DFT results

We ran HSE06 on monoclinic SnBa₄Te₃S₁₂ (space group Pm) (remark: doubtful: it includes the strain energy of another functional's geometry) and found that its ΔE_mix vs. Pnma BaTeS₃ and Pnma BaSnS₃ is 42.81 meV/atom.

When orthorhombic SnBa₂TeS₆ (space group Pmn2₁) is calculated with mBEEF (remark: doubtful: it includes the strain energy of another functional's geometry), the ΔE_mix vs. Pnma BaTeS₃ and Pnma BaSnS₃ is 43.10 meV/atom.